Relaxed structures from a DFT study of Mg substituting for W at the (114)[1-10] symmetric tilt grain boundary in C11b WSi2

They can include metastable forms and reference structures, such as a clean host or a free molecule. Learned potentials proposed many of the starting structures, and made any amorphous part.

A periodic cell (MgSi96W47), relaxed in r2SCAN with the first 24 atoms held:
144
Lattice="6.8128 -5.9878 0 6.8128 5.9878 0 0 0 24.0096" pbc="T T T"
Si 7.663 -3.423 0.211
Si 5.392 2.565 0.211
Si 9.934 2.565 0.211
W 2.41 -1.005 0.593
W 6.952 -1.005 0.593
W 11.494 -1.005 0.593
Si 2.732 1.498 1.086
Si 7.274 1.498 1.086
Si 11.815 1.498 1.086
Si 4.811 -1.777 1.706
Si 9.353 -1.777 1.706
Si 7.082 4.211 1.706
Si 1.899 0.114 22.129
Si 6.441 0.114 22.129
Si 10.982 0.114 22.129
Si 6.487 -2.533 22.416
Si 4.215 3.455 22.416
Si 8.757 3.455 22.416
W 6.388 -5.093 22.952
W 4.117 0.895 22.952
W 8.659 0.895 22.952
Si 4.546 -1.522 23.356
Si 9.088 -1.522 23.356
Si 6.817 4.466 23.356
W 7.214 -5.236 2.111
W 4.944 0.751 2.111
W 9.485 0.751 2.113
Si 7.113 -2.679 2.593
Si 4.842 3.308 2.591
Si 9.383 3.308 2.592
Si 2.63 -0.097 3.07
Si 7.171 -0.097 3.072
Si 11.713 -0.096 3.072
W 4.881 -3.52 3.566
W 9.425 -3.521 3.563
W 7.153 2.467 3.564
Si 4.899 -0.935 4.097
Si 9.441 -0.935 4.097
Si 7.17 5.055 4.096
Si 7.161 -4.369 4.544
Si 4.891 1.617 4.542
Si 9.431 1.617 4.545
W 2.632 -1.803 5.052
W 7.173 -1.801 5.058
W 4.904 4.186 5.054
Si 2.631 0.762 5.55
Si 7.17 0.76 5.559
Si 11.711 0.763 5.56
Si 4.902 -2.652 6.038
Si 9.444 -2.652 6.033
Si 7.174 3.337 6.033
W 0.367 -0.075 6.52
W 4.904 -0.078 6.524
W 9.443 -0.08 6.527
Si 4.914 2.495 7.041
Si 7.176 -3.495 7.053
Si 9.448 2.492 7.051
Si 2.638 -0.921 7.522
Si 7.172 -0.919 7.541
Si 11.721 -0.909 7.529
W 2.646 1.632 8.012
W 7.18 1.632 8.023
W 11.721 1.632 8.024
Si 4.9 -1.768 8.516
Si 9.433 -1.766 8.507
Si 7.177 4.233 8.499
Si 7.202 -5.204 8.975
Si 4.937 0.775 8.962
Si 9.465 0.761 8.971
W 7.14 -2.64 9.506
W 9.414 3.344 9.472
W 4.902 3.371 9.471
Si 2.678 -0.136 10.027
Si 7.209 -0.102 10.131
Si 11.749 -0.104 10.127
Si 4.852 -3.45 10.426
Si 9.496 -3.428 10.378
Si 7.167 2.536 10.411
W 9.526 -0.917 10.932
W 7.273 5.105 10.922
W 4.988 -0.892 10.956
Si 9.104 1.523 11.345
Si 4.636 1.573 11.32
Si 6.752 -4.492 11.4
Si 8.09 -2.568 12.077
Si 6.016 3.457 12.22
Si 3.706 -2.53 12.268
Mg 2.248 0.839 12.49
W 6.688 1.017 12.616
W 11.172 1.014 12.632
Si 6.316 -1.454 13.117
Si 10.876 -1.515 13.081
Si 8.572 4.39 13.125
Si 4.324 1.787 13.678
Si 8.812 1.786 13.7
Si 6.48 -4.229 13.753
W 8.669 -0.786 14.103
W 4.124 -0.744 14.144
W 6.359 5.204 14.139
Si 4.227 -3.315 14.615
Si 8.741 -3.314 14.602
Si 6.505 2.657 14.61
Si 1.877 0.072 15.089
Si 6.456 0.101 15.095
Si 10.968 0.09 15.089
W 6.457 -2.471 15.579
W 4.192 3.51 15.583
W 8.736 3.505 15.605
Si 6.436 -5.069 16.13
Si 4.169 0.941 16.105
Si 8.722 0.928 16.104
Si 8.741 -1.63 16.547
Si 4.177 -1.621 16.572
Si 6.451 4.36 16.567
W 8.712 -4.193 17.075
W 6.453 1.792 17.079
W 10.991 1.797 17.081
Si 1.91 -0.762 17.574
Si 6.454 -0.763 17.577
Si 10.995 -0.769 17.574
Si 6.449 -3.34 18.059
Si 4.185 2.65 18.051
Si 8.727 2.646 18.059
W 4.183 0.077 18.544
W 8.726 0.071 18.537
W 13.267 0.073 18.55
Si 4.185 -2.496 19.073
Si 8.727 -2.499 19.069
Si 6.456 3.49 19.072
Si 1.917 0.919 19.552
Si 6.462 0.915 19.552
Si 11.002 0.915 19.553
W 1.916 -1.635 20.04
W 6.458 -1.635 20.037
W 10.999 -1.634 20.037
Si 6.474 -4.227 20.528
Si 4.202 1.762 20.526
Si 8.745 1.759 20.526
Si 4.172 -0.77 20.986
Si 8.716 -0.771 20.985
Si 6.444 5.216 20.988
W 4.228 -3.35 21.508
W 8.77 -3.349 21.508
W 6.499 2.637 21.507

A periodic cell (MgSi96W47), relaxed in r2SCAN with the first 24 atoms held:
144
Lattice="6.8128 -5.9878 0 6.8128 5.9878 0 0 0 24.0096" pbc="T T T"
Si 7.663 -3.423 0.211
Si 5.392 2.565 0.211
Si 9.934 2.565 0.211
W 2.41 -1.005 0.593
W 6.952 -1.005 0.593
W 11.494 -1.005 0.593
Si 2.732 1.498 1.086
Si 7.274 1.498 1.086
Si 11.815 1.498 1.086
Si 4.811 -1.777 1.706
Si 9.353 -1.777 1.706
Si 7.082 4.211 1.706
Si 1.899 0.114 22.129
Si 6.441 0.114 22.129
Si 10.982 0.114 22.129
Si 6.487 -2.533 22.416
Si 4.215 3.455 22.416
Si 8.757 3.455 22.416
W 6.388 -5.093 22.952
W 4.117 0.895 22.952
W 8.659 0.895 22.952
Si 4.546 -1.522 23.356
Si 9.088 -1.522 23.356
Si 6.817 4.466 23.356
W 7.196 -5.239 2.115
W 9.465 0.75 2.113
W 4.924 0.751 2.115
Si 7.097 -2.68 2.59
Si 4.826 3.306 2.589
Si 9.367 3.307 2.591
Si 2.607 -0.097 3.069
Si 7.148 -0.094 3.07
Si 11.691 -0.097 3.068
W 4.857 -3.52 3.567
W 9.399 -3.52 3.57
W 7.127 2.469 3.573
Si 4.864 -0.932 4.095
Si 9.408 -0.932 4.094
Si 7.138 5.054 4.096
Si 7.127 -4.368 4.54
Si 4.856 1.616 4.543
Si 9.397 1.62 4.541
W 2.595 -1.8 5.058
W 7.13 -1.798 5.051
W 4.865 4.181 5.058
Si 11.67 0.758 5.546
Si 2.579 0.763 5.553
Si 7.13 0.765 5.56
Si 4.855 -2.65 6.026
Si 9.395 -2.644 6.028
Si 7.128 3.339 6.036
W 0.316 -0.077 6.527
W 4.849 -0.074 6.545
W 9.398 -0.075 6.517
Si 7.114 -3.484 7.043
Si 4.856 2.499 7.05
Si 9.398 2.497 7.051
Si 2.568 -0.921 7.528
Si 7.122 -0.907 7.526
Si 11.665 -0.919 7.516
W 2.559 1.64 8.028
W 7.137 1.637 8.047
W 11.657 1.622 8.004
Si 4.837 -1.802 8.468
Si 9.376 -1.75 8.497
Si 7.109 4.239 8.526
Si 7.114 -5.207 8.968
Si 4.836 0.816 8.958
Si 9.417 0.765 8.966
W 7.063 -2.612 9.46
W 4.82 3.348 9.461
W 9.377 3.36 9.526
Si 2.54 -0.078 10.07
Si 7.228 -0.091 10.13
Si 11.695 -0.124 10.078
Si 4.825 -3.525 10.373
Si 9.368 -3.428 10.403
Si 7.101 2.559 10.432
W 9.502 -0.911 10.922
W 7.157 5.127 10.955
Mg 4.992 -0.913 11.077
Si 6.845 -4.403 11.335
Si 9.04 1.467 11.378
Si 4.546 1.626 11.351
Si 3.612 -2.694 12.232
Si 8.257 -2.528 12.255
Si 6 3.423 12.293
W 11.32 0.952 12.541
W 2.151 1.038 12.584
W 6.661 0.999 12.606
Si 10.9 -1.521 13.085
Si 1.846 -1.446 13.066
Si 6.453 -1.522 13.249
Si 6.585 -4.201 13.708
Si 4.295 1.74 13.724
Si 8.774 1.781 13.736
W 4.218 -0.794 14.124
W 8.747 -0.732 14.143
W 6.451 5.237 14.124
Si 4.29 -3.338 14.621
Si 8.829 -3.309 14.613
Si 6.538 2.674 14.629
Si 1.963 0.095 15.077
Si 6.497 0.11 15.113
Si 11.051 0.087 15.085
W 6.521 -2.484 15.612
W 4.24 3.513 15.586
W 8.783 3.52 15.563
Si 6.504 -5.055 16.114
Si 4.229 0.93 16.119
Si 8.776 0.935 16.127
Si 4.238 -1.621 16.559
Si 8.783 -1.617 16.572
Si 6.506 4.361 16.567
W 8.77 -4.19 17.068
W 6.495 1.799 17.084
W 11.037 1.799 17.068
Si 1.954 -0.764 17.575
Si 6.497 -0.765 17.587
Si 11.039 -0.764 17.578
Si 6.498 -3.342 18.069
Si 4.222 2.651 18.056
Si 8.766 2.652 18.055
W 4.218 0.074 18.537
W 8.762 0.079 18.544
W 13.303 0.076 18.538
Si 4.216 -2.496 19.072
Si 8.759 -2.495 19.074
Si 6.486 3.491 19.075
Si 1.947 0.917 19.552
Si 6.489 0.918 19.556
Si 11.031 0.916 19.555
W 1.938 -1.633 20.033
W 6.481 -1.634 20.039
W 11.023 -1.632 20.035
Si 6.494 -4.229 20.53
Si 4.223 1.761 20.528
Si 8.765 1.762 20.528
Si 4.189 -0.77 20.987
Si 8.731 -0.769 20.988
Si 6.46 5.218 20.987
W 4.241 -3.348 21.501
W 8.783 -3.35 21.501
W 6.512 2.638 21.504

A periodic cell (MgSi96W47), relaxed in r2SCAN with the first 24 atoms held:
144
Lattice="6.8128 -5.9878 0 6.8128 5.9878 0 0 0 24.0096" pbc="T T T"
Si 7.663 -3.423 0.211
Si 5.392 2.565 0.211
Si 9.934 2.565 0.211
W 2.41 -1.005 0.593
W 6.952 -1.005 0.593
W 11.494 -1.005 0.593
Si 2.732 1.498 1.086
Si 7.274 1.498 1.086
Si 11.815 1.498 1.086
Si 4.811 -1.777 1.706
Si 9.353 -1.777 1.706
Si 7.082 4.211 1.706
Si 1.899 0.114 22.129
Si 6.441 0.114 22.129
Si 10.982 0.114 22.129
Si 6.487 -2.533 22.416
Si 4.215 3.455 22.416
Si 8.757 3.455 22.416
W 6.388 -5.093 22.952
W 4.117 0.895 22.952
W 8.659 0.895 22.952
Si 4.546 -1.522 23.356
Si 9.088 -1.522 23.356
Si 6.817 4.466 23.356
W 7.2 -5.239 2.112
W 4.93 0.748 2.111
W 9.471 0.748 2.114
Si 7.102 -2.683 2.592
Si 4.831 3.306 2.593
Si 9.373 3.305 2.591
Si 2.613 -0.098 3.071
Si 7.155 -0.099 3.072
Si 11.697 -0.099 3.072
W 4.863 -3.524 3.566
W 9.406 -3.522 3.567
W 7.135 2.464 3.565
Si 4.876 -0.937 4.096
Si 9.418 -0.937 4.099
Si 7.147 5.051 4.098
Si 7.137 -4.374 4.544
Si 4.866 1.615 4.544
Si 9.408 1.614 4.545
W 2.604 -1.806 5.054
W 7.147 -1.806 5.058
W 4.874 4.183 5.059
Si 2.599 0.756 5.555
Si 7.14 0.757 5.555
Si 11.68 0.757 5.561
Si 4.868 -2.657 6.034
Si 9.411 -2.656 6.037
Si 7.141 3.331 6.032
W 0.329 -0.082 6.526
W 4.87 -0.082 6.52
W 9.409 -0.086 6.534
Si 9.409 2.491 7.048
Si 7.137 -3.505 7.05
Si 4.87 2.493 7.053
Si 2.596 -0.921 7.528
Si 7.133 -0.926 7.529
Si 11.68 -0.923 7.537
W 2.597 1.628 8.024
W 7.135 1.624 8.013
W 11.678 1.624 8.02
Si 4.852 -1.765 8.502
Si 9.398 -1.767 8.52
Si 7.128 4.219 8.504
Si 7.153 -5.223 8.972
Si 4.877 0.769 8.96
Si 9.413 0.771 8.971
W 7.1 -2.653 9.5
W 4.844 3.345 9.496
W 9.376 3.345 9.465
Si 2.615 -0.116 10.112
Si 7.138 -0.118 10.08
Si 11.674 -0.132 10.118
Si 4.827 -3.451 10.4
Si 9.433 -3.48 10.389
Si 7.152 2.517 10.389
W 4.915 -0.889 10.919
W 7.221 5.076 10.935
W 9.413 -0.9 10.954
Si 6.729 -4.528 11.347
Si 9.138 1.54 11.335
Si 4.587 1.53 11.362
Si 8.036 -2.634 12.036
Si 6.004 3.378 12.223
Si 3.759 -2.556 12.276
W 2.083 1.007 12.619
W 6.783 0.955 12.555
W 11.248 1.038 12.615
Si 6.26 -1.515 13.027
Si 10.96 -1.5 13.043
Si 1.826 -1.507 13.071
Si 6.561 -4.235 13.734
Si 4.233 1.791 13.702
Si 8.855 1.887 13.675
Mg 8.685 -0.752 13.953
W 4.127 -0.753 14.138
W 6.461 5.224 14.122
Si 4.276 -3.3 14.617
Si 6.54 2.667 14.59
Si 8.779 -3.379 14.658
Si 6.41 0.088 15.043
Si 1.923 0.083 15.093
Si 11.059 0.105 15.063
W 4.204 3.54 15.548
W 6.52 -2.456 15.59
W 8.765 3.517 15.593
Si 6.486 -5.064 16.118
Si 4.202 0.935 16.11
Si 8.777 0.97 16.114
Si 4.224 -1.605 16.563
Si 8.758 -1.65 16.594
Si 6.491 4.375 16.551
W 6.47 1.803 17.042
W 8.752 -4.198 17.086
W 11.041 1.812 17.064
Si 1.941 -0.762 17.583
Si 6.482 -0.755 17.572
Si 11.029 -0.756 17.568
Si 8.755 2.654 18.046
Si 6.487 -3.329 18.056
Si 4.209 2.654 18.053
W 4.209 0.081 18.543
W 8.753 0.085 18.526
W 13.29 0.077 18.54
Si 4.21 -2.488 19.07
Si 8.75 -2.49 19.072
Si 6.477 3.496 19.064
Si 1.94 0.914 19.561
Si 6.477 0.919 19.55
Si 11.028 0.921 19.554
W 1.931 -1.636 20.032
W 6.477 -1.628 20.036
W 11.014 -1.629 20.034
Si 6.489 -4.224 20.527
Si 4.218 1.764 20.526
Si 8.76 1.762 20.524
Si 4.185 -0.768 20.987
Si 8.728 -0.766 20.985
Si 6.455 5.218 20.987
W 4.238 -3.348 21.498
W 8.78 -3.348 21.501
W 6.51 2.64 21.495

A periodic cell (MgSi96W47), relaxed in r2SCAN with the first 24 atoms held:
144
Lattice="6.8128 -5.9878 0 6.8128 5.9878 0 0 0 24.0096" pbc="T T T"
Si 7.663 -3.423 0.211
Si 5.392 2.565 0.211
Si 9.934 2.565 0.211
W 2.41 -1.005 0.593
W 6.952 -1.005 0.593
W 11.494 -1.005 0.593
Si 2.732 1.498 1.086
Si 7.274 1.498 1.086
Si 11.815 1.498 1.086
Si 4.811 -1.777 1.706
Si 9.353 -1.777 1.706
Si 7.082 4.211 1.706
Si 1.899 0.114 22.129
Si 6.441 0.114 22.129
Si 10.982 0.114 22.129
Si 6.487 -2.533 22.416
Si 4.215 3.455 22.416
Si 8.757 3.455 22.416
W 6.388 -5.093 22.952
W 4.117 0.895 22.952
W 8.659 0.895 22.952
Si 4.546 -1.522 23.356
Si 9.088 -1.522 23.356
Si 6.817 4.466 23.356
W 7.209 -5.24 2.112
W 4.938 0.748 2.116
W 9.481 0.748 2.114
Si 7.108 -2.682 2.59
Si 4.837 3.304 2.592
Si 9.379 3.305 2.592
Si 2.622 -0.099 3.071
Si 7.165 -0.101 3.071
Si 11.708 -0.102 3.068
W 4.878 -3.525 3.561
W 9.414 -3.524 3.568
W 7.146 2.458 3.568
Si 4.884 -0.94 4.096
Si 9.437 -0.939 4.095
Si 7.161 5.045 4.096
Si 7.151 -4.374 4.544
Si 4.88 1.611 4.547
Si 9.425 1.613 4.543
W 2.622 -1.811 5.054
W 7.159 -1.808 5.061
W 4.89 4.171 5.056
Si 11.705 0.75 5.546
Si 2.611 0.754 5.56
Si 7.163 0.755 5.566
Si 4.883 -2.662 6.034
Si 9.432 -2.661 6.038
Si 7.161 3.321 6.033
W 0.353 -0.101 6.514
W 4.879 -0.083 6.54
W 9.452 -0.083 6.525
Si 7.149 -3.537 7.031
Si 9.433 2.488 7.05
Si 4.895 2.484 7.058
Si 2.614 -0.93 7.539
Si 7.177 -0.911 7.503
Si 11.714 -0.937 7.534
W 7.171 1.606 8.03
W 11.711 1.614 8.012
W 2.587 1.639 8.06
Si 4.833 -1.796 8.515
Si 9.469 -1.768 8.503
Si 7.154 4.205 8.506
Si 7.165 -5.269 8.957
Si 4.936 0.745 8.981
Si 9.454 0.759 8.975
W 4.878 3.327 9.48
W 9.386 3.325 9.482
Mg 7.138 -2.572 9.64
Si 2.675 -0.137 10.146
Si 11.751 -0.145 10.115
Si 7.23 -0.022 10.242
Si 4.853 -3.509 10.416
Si 9.496 -3.447 10.434
Si 7.146 2.53 10.414
W 5.009 -0.944 10.918
W 9.546 -0.919 10.937
W 7.274 5.055 10.931
Si 9.078 1.501 11.347
Si 6.686 -4.583 11.415
Si 4.514 1.443 11.359
Si 3.696 -2.567 12.222
Si 5.965 3.43 12.209
Si 8.347 -2.548 12.321
W 2.05 1.033 12.623
W 11.142 0.993 12.646
W 6.578 1.025 12.661
Si 1.82 -1.498 13.094
Si 6.395 -1.495 13.07
Si 10.907 -1.506 13.111
Si 6.513 -4.203 13.739
Si 4.236 1.783 13.715
Si 8.78 1.8 13.702
W 4.167 -0.743 14.105
W 8.702 -0.73 14.128
W 6.418 5.247 14.117
Si 4.225 -3.299 14.617
Si 8.771 -3.309 14.64
Si 6.492 2.692 14.624
Si 1.924 0.101 15.084
Si 6.465 0.102 15.097
Si 11.005 0.104 15.103
W 6.471 -2.461 15.581
W 4.197 3.528 15.588
W 8.743 3.532 15.581
Si 6.462 -5.047 16.118
Si 4.195 0.945 16.11
Si 8.733 0.952 16.113
Si 4.199 -1.608 16.553
Si 8.74 -1.606 16.563
Si 6.47 4.379 16.558
W 8.734 -4.181 17.079
W 6.461 1.809 17.08
W 11.004 1.81 17.079
Si 1.925 -0.755 17.574
Si 6.465 -0.754 17.576
Si 11.008 -0.755 17.579
Si 6.466 -3.329 18.054
Si 4.194 2.658 18.057
Si 8.736 2.66 18.055
W 4.194 0.084 18.54
W 8.735 0.085 18.542
W 13.277 0.084 18.543
Si 4.194 -2.488 19.07
Si 8.736 -2.489 19.072
Si 6.465 3.5 19.071
Si 1.927 0.922 19.553
Si 6.468 0.924 19.553
Si 11.01 0.924 19.553
W 1.921 -1.628 20.038
W 6.464 -1.628 20.037
W 11.005 -1.628 20.038
Si 6.479 -4.222 20.525
Si 4.208 1.765 20.526
Si 8.75 1.766 20.526
Si 4.178 -0.766 20.985
Si 8.719 -0.766 20.986
Si 6.448 5.221 20.986
W 4.232 -3.346 21.505
W 8.773 -3.346 21.506
W 6.502 2.642 21.506

A periodic cell (MgSi96W47), relaxed in r2SCAN with the first 24 atoms held:
144
Lattice="6.8128 -5.9878 0 6.8128 5.9878 0 0 0 24.0096" pbc="T T T"
Si 7.663 -3.423 0.211
Si 5.392 2.565 0.211
Si 9.934 2.565 0.211
W 2.41 -1.005 0.593
W 6.952 -1.005 0.593
W 11.494 -1.005 0.593
Si 2.732 1.498 1.086
Si 7.274 1.498 1.086
Si 11.815 1.498 1.086
Si 4.811 -1.777 1.706
Si 9.353 -1.777 1.706
Si 7.082 4.211 1.706
Si 1.899 0.114 22.129
Si 6.441 0.114 22.129
Si 10.982 0.114 22.129
Si 6.487 -2.533 22.416
Si 4.215 3.455 22.416
Si 8.757 3.455 22.416
W 6.388 -5.093 22.952
W 4.117 0.895 22.952
W 8.659 0.895 22.952
Si 4.546 -1.522 23.356
Si 9.088 -1.522 23.356
Si 6.817 4.466 23.356
W 7.199 -5.238 2.11
W 4.928 0.749 2.11
W 9.469 0.75 2.111
Si 7.1 -2.681 2.592
Si 4.829 3.307 2.593
Si 9.371 3.307 2.592
Si 2.61 -0.095 3.073
Si 7.153 -0.097 3.071
Si 11.694 -0.096 3.073
W 4.861 -3.521 3.566
W 9.403 -3.52 3.566
W 7.132 2.467 3.565
Si 4.872 -0.935 4.096
Si 9.414 -0.935 4.099
Si 7.143 5.054 4.097
Si 7.133 -4.371 4.545
Si 4.862 1.617 4.544
Si 9.404 1.616 4.545
W 2.6 -1.803 5.054
W 7.141 -1.804 5.054
W 4.871 4.186 5.056
Si 2.593 0.763 5.559
Si 7.134 0.76 5.555
Si 11.676 0.76 5.56
Si 4.863 -2.655 6.034
Si 9.405 -2.651 6.038
Si 7.135 3.336 6.034
W 0.322 -0.078 6.523
W 4.864 -0.079 6.52
W 9.405 -0.078 6.529
Si 7.13 -3.494 7.052
Si 4.861 2.499 7.054
Si 9.404 2.493 7.05
Si 2.587 -0.918 7.528
Si 7.129 -0.921 7.526
Si 11.669 -0.918 7.539
W 2.588 1.633 8.022
W 7.131 1.633 8.012
W 11.668 1.629 8.025
Si 4.844 -1.766 8.498
Si 9.385 -1.766 8.521
Si 7.118 4.226 8.509
Si 7.14 -5.222 8.963
Si 4.866 0.78 8.959
Si 9.409 0.772 8.975
W 7.096 -2.643 9.479
W 9.373 3.349 9.48
W 4.823 3.356 9.487
Si 2.6 -0.111 10.094
Si 7.131 -0.117 10.06
Si 11.669 -0.121 10.128
Si 4.859 -3.454 10.406
Si 9.377 -3.442 10.424
Si 7.121 2.539 10.392
W 4.902 -0.875 10.905
W 7.196 5.094 10.935
W 9.412 -0.89 10.971
Si 6.832 -4.459 11.328
Si 4.562 1.546 11.335
Si 9.094 1.554 11.337
Si 3.689 -2.569 12.206
Si 5.986 3.411 12.238
Si 8.222 -2.599 12.316
W 6.759 1.009 12.523
W 2.173 0.977 12.591
W 11.211 1 12.603
Si 6.311 -1.441 12.952
Si 1.802 -1.518 13.067
Si 10.91 -1.523 13.065
Si 6.568 -4.273 13.688
Si 4.295 1.777 13.697
Si 8.85 1.769 13.705
W 4.182 -0.78 14.115
W 8.737 -0.754 14.14
W 6.431 5.213 14.132
Si 4.214 -3.311 14.591
Si 8.878 -3.34 14.602
Si 6.546 2.672 14.585
Si 6.483 0.144 14.998
Si 1.924 0.075 15.079
Si 11.024 0.076 15.081
Mg 6.53 -2.448 15.542
W 4.259 3.502 15.577
W 8.756 3.517 15.573
Si 6.487 -5.091 16.121
Si 4.227 0.926 16.096
Si 8.752 0.931 16.098
Si 4.169 -1.625 16.563
Si 8.84 -1.626 16.553
Si 6.499 4.363 16.558
W 8.748 -4.185 17.063
W 6.487 1.793 17.056
W 11.044 1.809 17.054
Si 1.937 -0.768 17.573
Si 11.041 -0.767 17.574
Si 6.481 -0.738 17.593
Si 4.22 2.655 18.047
Si 8.755 2.656 18.044
Si 6.49 -3.38 18.087
W 4.197 0.084 18.529
W 8.769 0.082 18.527
W 13.295 0.062 18.552
Si 4.206 -2.496 19.069
Si 8.755 -2.495 19.068
Si 6.482 3.486 19.068
Si 6.483 0.919 19.54
Si 1.936 0.915 19.56
Si 11.032 0.918 19.555
W 1.937 -1.635 20.035
W 6.476 -1.63 20.028
W 11.017 -1.635 20.036
Si 6.49 -4.226 20.53
Si 4.217 1.764 20.526
Si 8.762 1.762 20.525
Si 4.181 -0.769 20.988
Si 8.735 -0.768 20.987
Si 6.457 5.214 20.989
W 4.241 -3.348 21.502
W 8.779 -3.348 21.502
W 6.51 2.635 21.494

A slab (MgSi96W47), relaxed in r2SCAN with the first 24 atoms held:
144
Lattice="6.8128 -5.9878 0 6.8128 5.9878 0 0 0 37.21" pbc="T T F"
Si 1.984 0.124 16.901
Si 6.526 0.124 16.901
Si 11.068 0.124 16.901
Si 6.538 -2.527 17.208
Si 4.267 3.461 17.208
Si 8.809 3.461 17.208
W 6.48 -5.102 17.763
W 4.209 0.886 17.763
W 8.751 0.886 17.763
Si 4.564 -1.54 18.155
Si 9.106 -1.54 18.155
Si 6.835 4.448 18.155
Si 7.688 -3.392 19.041
Si 5.416 2.596 19.041
Si 9.958 2.596 19.041
W 2.389 -0.975 19.374
W 6.931 -0.975 19.374
W 11.473 -0.975 19.374
Si 2.749 1.519 19.88
Si 7.291 1.519 19.88
Si 11.833 1.519 19.88
Si 4.812 -1.76 20.519
Si 9.355 -1.76 20.519
Si 7.083 4.228 20.519
Si 6.393 -5.545 6.448
Si 4.431 0.443 6.446
Si 8.817 0.531 6.471
Mg 2.005 1.074 7.091
W 6.597 0.782 7.558
W 11.037 0.779 7.558
Si 6.655 -1.685 7.944
Si 10.961 -1.689 7.945
Si 1.999 -1.628 7.968
Si 6.401 -4.046 8.293
Si 4.417 1.938 8.296
Si 8.816 1.945 8.317
W 4.274 -0.757 8.897
W 6.538 5.229 8.9
W 8.812 -0.747 8.95
Si 4.238 -3.312 9.305
Si 8.811 -3.254 9.331
Si 6.577 2.678 9.305
Si 1.999 0.046 9.841
Si 6.538 0.07 9.919
Si 11.088 0.069 9.919
W 6.535 -2.482 10.408
W 4.276 3.507 10.408
W 8.812 3.5 10.43
Si 6.547 -5.043 10.819
Si 4.264 0.946 10.818
Si 8.812 0.954 10.858
Si 4.265 -1.631 11.348
Si 6.546 4.356 11.349
Si 8.812 -1.634 11.362
W 8.813 -4.191 11.836
W 6.539 1.796 11.873
W 11.087 1.796 11.873
Si 1.999 -0.758 12.341
Si 6.538 -0.768 12.368
Si 11.086 -0.767 12.368
Si 6.534 -3.349 12.848
Si 4.279 2.639 12.848
Si 8.813 2.644 12.85
W 4.268 0.081 13.33
W 8.812 0.076 13.341
W 13.356 0.08 13.33
Si 4.267 -2.494 13.859
Si 8.811 -2.498 13.857
Si 6.542 3.494 13.859
Si 2.001 0.921 14.322
Si 6.542 0.924 14.334
Si 11.085 0.924 14.334
W 1.998 -1.629 14.841
W 6.541 -1.63 14.838
W 11.081 -1.63 14.838
Si 6.551 -4.225 15.323
Si 4.276 1.763 15.323
Si 8.82 1.764 15.325
Si 4.256 -0.765 15.772
Si 8.8 -0.766 15.775
Si 6.531 5.223 15.772
W 4.297 -3.345 16.299
W 8.837 -3.345 16.296
W 6.565 2.643 16.299
W 7.211 -5.22 20.923
W 4.939 0.768 20.923
W 9.481 0.768 20.923
Si 7.104 -2.66 21.407
Si 4.833 3.327 21.407
Si 9.375 3.327 21.407
Si 2.624 -0.078 21.88
Si 7.166 -0.077 21.88
Si 11.708 -0.078 21.88
W 4.871 -3.505 22.366
W 9.413 -3.505 22.367
W 7.142 2.483 22.367
Si 4.888 -0.915 22.922
Si 9.43 -0.915 22.922
Si 7.159 5.073 22.922
Si 7.147 -4.355 23.365
Si 4.876 1.633 23.365
Si 9.418 1.633 23.365
W 2.62 -1.788 23.859
W 7.161 -1.788 23.859
W 4.891 4.2 23.859
Si 2.612 0.771 24.374
Si 7.154 0.771 24.374
Si 11.695 0.771 24.374
Si 4.887 -2.641 24.848
Si 9.429 -2.641 24.848
Si 7.158 3.347 24.848
W 0.344 -0.067 25.352
W 4.886 -0.067 25.353
W 9.427 -0.067 25.352
Si 7.157 -3.502 25.863
Si 4.886 2.486 25.863
Si 9.428 2.486 25.863
Si 2.615 -0.918 26.382
Si 7.157 -0.918 26.382
Si 11.698 -0.918 26.382
W 2.617 1.642 26.795
W 7.159 1.642 26.795
W 11.701 1.642 26.795
Si 4.887 -1.793 27.327
Si 9.428 -1.793 27.327
Si 7.157 4.194 27.327
Si 7.157 -5.173 27.925
Si 4.886 0.815 27.925
Si 9.428 0.815 27.925
W 7.157 -2.631 28.287
W 4.886 3.357 28.288
W 9.428 3.357 28.288
Si 2.617 0.111 28.946
Si 7.159 0.11 28.946
Si 11.701 0.111 28.946
Si 4.885 -3.529 29.288
Si 9.427 -3.529 29.288
Si 7.156 2.459 29.288
W 4.891 -1.058 29.691
W 9.433 -1.058 29.691
W 7.162 4.93 29.691
Si 2.62 -1.387 30.715
Si 7.162 -1.387 30.715
Si 11.704 -1.387 30.715
